Computed values

Within HSE12s, cobalt aluminum germanide (Co2AlGe) (P4/mmm, no. 123) (remark: doubtful) is found to have a lowest zone-center optical phonon frequency (negative if imaginary) of 168.5 cm⁻¹.

BiKFr2H2F4 (I4/mmm, no. 139) was studied in r2SCAN, where its lowest zone-center optical phonon frequency (negative if imaginary) equals -31.03 cm⁻¹, its direction-averaged optical dielectric constant equals 2.886, its zero-frequency electronic refractive index (directional average) equals 1.699 and its double refraction (n_e − n_o) equals 0.188.

Within PBEsol, D022 Ni3Nb (uniaxial [001] strain of +2%) is found to have a lowest zone-center optical phonon frequency (negative if imaginary) of 171.7 cm⁻¹.

Within r2SCAN, Pb2SnZnS4 (Pm) is found to have a lowest zone-center optical phonon frequency (negative if imaginary) of 16.73 cm⁻¹, a direction-averaged optical dielectric constant of 7.137 and a zero-frequency electronic refractive index (directional average) of 2.672.

NiGaO3 (P63/mmc) (+0.5% biaxial strain in the (11-20) plane) was studied in PBEsol, where its lowest zone-center optical phonon frequency (negative if imaginary) equals 87.76 cm⁻¹.

Mg3HgSe2Te2 (R3m) was studied in r2SCAN, where its lowest zone-center optical phonon frequency (negative if imaginary) equals 21.72 cm⁻¹.

CoPt2Sn intermetallic (P4/mmm, no. 123) was studied in r2SCAN (remark: not the ground state), where its lowest zone-center optical phonon frequency (negative if imaginary) equals 47.77 cm⁻¹.

SrCaZrPbO6 (R3) was studied in r2SCAN, where its lowest zone-center optical phonon frequency (negative if imaginary) equals 103.9 cm⁻¹, its direction-averaged optical dielectric constant equals 4.544, its zero-frequency electronic refractive index (directional average) equals 2.132 and its double refraction (n_e − n_o) equals -0.042.

Within rVV10, TeCl3 (Cm, no. 8) (under 6 GPa pressure) is found to have a lowest zone-center optical phonon frequency (negative if imaginary) of 61.86 cm⁻¹.

Within PBEsol, scheelite strontium tungstate is found to have a lowest zone-center optical phonon frequency (negative if imaginary) of 68.91 cm⁻¹, a direction-averaged optical dielectric constant of 3.625, a zero-frequency electronic refractive index (directional average) of 1.904 and a double refraction (n_e − n_o) of 0.015. When it is measured, the refractive index is 1.8765 (scheelite, single crystal, at 808 nm, in the basal plane, minimum deviation prism).

Within MACE-MPA-0 (machine-learned potential), Y2NiZn intermetallic (P4/mmm, no. 123) is found to have a lowest zone-center optical phonon frequency (negative if imaginary) of 77.12 cm⁻¹.

Within r2SCAN+D3(BJ), Ga2In2S3Se (R3m, no. 160) is found to have a lowest zone-center optical phonon frequency (negative if imaginary) of 20.70 cm⁻¹.

Within r2SCAN, ordered WSi0.75Ge1.25 (Imm2, no. 44) (under 15 GPa pressure) is found to have a lowest zone-center optical phonon frequency (negative if imaginary) of 138.7 cm⁻¹.

LaNbAl4 intermetallic (F-43m, no. 216) (lattice fixed to that of ScNbAl4) was studied in HSE06, where its lowest zone-center optical phonon frequency (negative if imaginary) equals 138.5 cm⁻¹.

Within r2SCAN+D3(BJ), P4O2S2TeSe (Cm) is found to have a lowest zone-center optical phonon frequency (negative if imaginary) of -437.5 cm⁻¹.

TaBiCaBaO6 (Cm, no. 8) (lattice fixed to that of BaSrBiTaO6) was studied in PBEsol, where its lowest zone-center optical phonon frequency (negative if imaginary) equals -63.12 cm⁻¹.

Within PBEsol, MgBaPF (P4/nmm, no. 129) is found to have a lowest zone-center optical phonon frequency (negative if imaginary) of 78.98 cm⁻¹, an average κ_L at 300 K of 5.207 W/(m K), a lattice thermal conductivity perpendicular to the c axis at 300 K of 6.245 W/(m K), a lattice thermal conductivity κ_L along c at 300 K of 3.130 W/(m K) and a Tr(κ_L)/3 at 300 K with zero isotopic mass variance of 5.274 W/(m K).

cadmium mercury zinc sulfide (CdHg2Zn2S5) (I-4m2, no. 119) (lattice fixed to that of CdHg2Zn2Se5) was studied in r2SCAN, where its lowest zone-center optical phonon frequency (negative if imaginary) equals 21.25 cm⁻¹.

Within PBEsol, BiNbO4 (bismuth niobate) (C2/c, no. 15) (biaxially strained by -2% in the (001) plane) is found to have a lowest zone-center optical phonon frequency (negative if imaginary) of 84.48 cm⁻¹.

Within PET-OMAD-S (machine-learned potential), ZrNb3C2N2 (Pmmm) is found to have a lowest zone-center optical phonon frequency (negative if imaginary) of -96.44 cm⁻¹.

L12 Mn3Ge was studied in SevenNet-0 (machine-learned potential), where its lowest zone-center optical phonon frequency (negative if imaginary) equals -27.77 cm⁻¹.

Within r2SCAN, hafnium vanadium molybdenum oxide (HfV2MoO6) (R3, no. 146) (remark: doubtful) is found to have a lowest zone-center optical phonon frequency (negative if imaginary) of 141.1 cm⁻¹.

Within PBEsol, Pb2HfNbO6 (R3m) is found to have a lowest zone-center optical phonon frequency (negative if imaginary) of -75.18 cm⁻¹.

Within r2SCAN+D3(BJ), SnZr2S5Se (P3m1, no. 156) (under 2 GPa pressure) is found to have a lowest zone-center optical phonon frequency (negative if imaginary) of 30.91 cm⁻¹.